HoGa2 (P6/mmm) (element: Ga) was studied in r2SCAN, harmonic, where its RMS displacement of Ga along one axis at 298 K (r2SCAN) equals 0.105 Å. Within r2SCAN, harmonic, tetragonal ordered ScGa0.5Al2.5 (P4/mmm) (element: Ga) is found to have an RMS displacement of Ga along one axis at 298 K (r2SCAN) of 0.082 Å.